Calculated properties

Sb substituting for P in HfZrAsP in P63mc (1 in 8) was studied in PET-OMAD-S (machine-learned potential), where its substitution energy equals 2.57 eV. A neutral F vacancy (next to 1 Al) in Na2MgAlF7 in Imma (44-atom cell, from the pure elements) was studied in SevenNet-0+D3(BJ) (machine-learned potential), where its ΔEf equals 4.84 eV. Within r2SCAN meta-GGA, the (010) Y2Se3 surface in C2/c (18.0 Å film) is found to have an E_vac − E_VBM of 5.57 eV. A 2D slab of In4Se3S in Pm (1 layer) was studied in HSE06+D3 (remark: doubtful), where its E_vac − E_VBM equals 6.58 eV. Within DFT-LDA, GaGe2Sb in I-42d is found to have a density of states within about 0.2 eV of the Fermi energy of 0.032 states/eV per atom. Within PET-OMat-S (machine-learned potential), Cu substituting for Ag in AuAg2 in I4/mmm (1 in 18) is found to have a substitution energy of 0.30 eV. HfZn3Ga3 in R-3m was studied in DFT-LDA, where its density of states within about 0.4 eV of the Fermi energy equals 0.289 states/eV per atom. Within HSE06 hybrid DFT, a neutral Si vacancy (site 7 of 14) in GeSi7 in R3m (48-atom cell, Ge-rich) (remark: doubtful: it includes the strain energy of another functional's geometry) is found to have a ΔEf of 3.52 eV. Within rMS-RPBEl, Cs3Tl2GaO6 in C2/m is found to have an electron effective mass m* of 0.30 m_e. Within TM, Mg4Ag3Ga in P4/mmm is found to have a density of states within about 0.4 eV of the Fermi energy of 0.311 states/eV per atom. SrCo2Al9 in P6/mmm was studied in r2SCAN+rVV10, where its density of states within about 0.4 eV of the Fermi energy equals 0.174 states/eV per atom. Within r2SCAN meta-GGA, ScRuPb2O6 in P2_1/c (remark: not the ground state) is found to have a density of states within about 0.4 eV of the Fermi energy of 0.107 states/eV per atom, a spin polarization near EF of 51.78 % and a maximum site-projected spin moment of 1.953 μB. Within SevenNet-0 (machine-learned potential), a neutral S vacancy in Cs2Al2P2S in C2/m (35-atom cell, from the pure elements) is found to have a ΔEf of 2.71 eV. Within SevenNet-l3i5+D3(BJ) (machine-learned potential), SrCa3Cu2Sb2 in P-4m2 is found to have a polycrystalline shear modulus in the Voigt-Reuss-Hill approximation of 13.84 GPa, a Hill-averaged Young's modulus of 37.84 GPa, a highest Gamma-point phonon wavenumber of the calculated cell of 194.9 cm-1, a ΔH_mix relative to Sr2CuSb (Fm-3m) and Ca2CuSb (Fm-3m) of 8.932 meV per atom, a polycrystalline Poisson's ratio ν (Hill average) of 0.367 and a longitudinal acoustic velocity (polycrystalline average) of 3.745 km s⁻¹. A La dopant on a Ba site in BaZn2GeSi in I4mm (1 in 5) was studied in rVV10, where its substitution energy equals 0.00 eV. the (100) RhCu2In surface in I-4m2 (5.8 Å film) was studied in GAM (remark: doubtful), where its WF equals 4.26 eV. Se substituting for N (next to 4 Nb and 2 Zr) in ZrNbCN in Pmm2 (1 in 8) was studied in r2SCAN meta-GGA, where its substitution energy equals 3.01 eV. A Sc dopant on an Y site in Ba2YPdO6 in Fm-3m (1 in 4) was studied in r2SCAN+SOC, where its density of states within about 0.4 eV of the Fermi energy equals 0.758 states/eV per atom. The neutral C interstitial in Cu2Ni3Ge2 in R-3m (28-atom cell) was studied in HSE06 hybrid DFT, where its density of states within about 0.4 eV of the Fermi energy equals 0.276 states/eV per atom. W3VS5Se3 in P3m1 was studied in HSE06+D3(BJ), where its maximum site-projected spin moment equals 1.117 μB. Within HSE06 hybrid DFT, the (10-10) surface of Hf3PdNi2Al3 in P-62m (6.0 Å film) (remark: doubtful: it includes the strain energy of another functional's geometry) is found to have a surface energy of 2.38 J/m². A neutral vacant O site (site 1 of 3) in Mg3ZnO4 in Imm2 (32-atom cell, from the pure elements) was studied in rSCAN (remark: doubtful: it includes the strain energy of another functional's geometry), where its ΔEf equals 5.55 eV. A B dopant on a C site (next to 6 Nb) in TaNb2MoC2 in P3m1 (1 in 8) was studied in r2SCAN meta-GGA, where its density of states within about 0.4 eV of the Fermi energy equals 0.349 states/eV per atom. Within DFT (PBEsol), a neutral vacant Br site (next to 3 Ge) in a sheet of PbGe2Br6 (27-atom cell) is found to have an E_vac − E_VBM of 4.67 eV.